DFT results

## W on Hf's site in free-standing monolayer 1T-HfS2
dielectric-dependent range-separated hybrid r2SCAN results
most stable charge state for EF at midgap: 0.00 e
maximum stable defect charge q_max: 2 e
lowest accessible stable charge state q: -1 e

## Pt on Te's site in free-standing monolayer 2H-MoTe2
r2SCAN+rVV10 results
most stable charge state for EF at midgap: 0.00 e

## Ta_W in free-standing monolayer 2H-WS2
rev-vdW-DF2 results
most stable charge state for EF at midgap: -1 e

## Au adatom on a freestanding GaTe monolayer
dielectric-dependent range-separated hybrid r2SCAN results
most stable charge state for EF at midgap: 0.00 e
maximum stable defect charge q_max: 1 e
lowest accessible stable charge state q: -1 e

## Be_In defect in a free-standing InSe monolayer
rev-vdW-DF2 results
most stable charge state for EF at midgap: 0.00 e

## free-standing pentagonal PdS2 ML with C on one S site
dielectric-dependent range-separated hybrid r2SCAN results
most stable charge state for EF at midgap: 0.00 e
maximum stable defect charge q_max: 0.00 e
lowest accessible stable charge state q: -1 e

## C on S's site beside C on S's site in the same plane in free-standing monolayer 2H-MoS2
dielectric-dependent range-separated hybrid r2SCAN results
most stable charge state for EF at midgap: 0.00 e
maximum stable defect charge q_max: 1 e
lowest accessible stable charge state q: -1 e

## Mg on Ga's site in free-standing monolayer GaSe
rev-vdW-DF2 results
most stable charge state for EF at midgap: -1 e